LuZrSi2 [Amm2, No. 38], same cell size and shape as YLuSi2 by PET-OMat-S (machine-learned potential) => shear modulus (Hill average) 55.69 GPa, Young's modulus (Hill average) 133.9 GPa, Poisson's ratio (Hill average) 0.202, longitudinal speed of sound in a polycrystal 4.838 km/s, transverse speed of sound in a polycrystal 2.955 km/s, elastic Debye temperature 352.2 K
In5AlP4As2 [P3m1] by SevenNet-l3i5 (machine-learned potential) => shear modulus (Hill average) 31.10 GPa, Young's modulus (Hill average) 79.46 GPa, elastic constant C11 106.3 GPa, elastic constant C12 38.31 GPa, elastic constant C13 34.15 GPa, elastic constant C33 110.1 GPa
Lu3BiO6 [R-3, No. 148] by SevenNet-0 (machine-learned potential) => shear modulus (Hill average) 52.27 GPa, Young's modulus (Hill average) 139.3 GPa, elastic constant C11 211.4 GPa, elastic constant C12 94.59 GPa, elastic constant C13 110.3 GPa, elastic constant C33 196.7 GPa
MgHgZn2Se2S2 [Cm, No. 8] by PBEsol => shear modulus (Hill average) 20.90 GPa, Young's modulus (Hill average) 56.16 GPa, Poisson's ratio (Hill average) 0.344, longitudinal speed of sound in a polycrystal 4.108 km/s, transverse speed of sound in a polycrystal 2.005 km/s
Ce2SeH4 [R-3m, No. 166] by MACE-MPA-0 (machine-learned potential) => shear modulus (Hill average) 49.09 GPa, Young's modulus (Hill average) 117.3 GPa, elastic constant C11 147.1 GPa, elastic constant C12 34.98 GPa, elastic constant C13 23.64 GPa, elastic constant C33 121.6 GPa
Mo3NP [Cmcm, No. 63] by MACE-MPA-0 (machine-learned potential) (remark: doubtful: the cell is unstable against strain in DFT) => shear modulus (Hill average) 74.88 GPa, Young's modulus (Hill average) 205.0 GPa, Poisson's ratio (Hill average) 0.369, longitudinal speed of sound in a polycrystal 6.376 km/s, transverse speed of sound in a polycrystal 2.907 km/s, elastic Debye temperature 420.6 K
CaOF [C2/m, No. 12] by PBEsol => shear modulus (Hill average) 43.38 GPa, Young's modulus (Hill average) 112.4 GPa, Poisson's ratio (Hill average) 0.295, longitudinal speed of sound in a polycrystal 6.806 km/s, transverse speed of sound in a polycrystal 3.667 km/s
Cs3TaO4 [I-42m, No. 121] by MACE-MPA-0 (machine-learned potential) => shear modulus (Hill average) 6.31 GPa, Young's modulus (Hill average) 17.48 GPa, elastic constant C11 31.67 GPa, elastic constant C12 19.14 GPa, elastic constant C13 22.51 GPa, elastic constant C33 36.35 GPa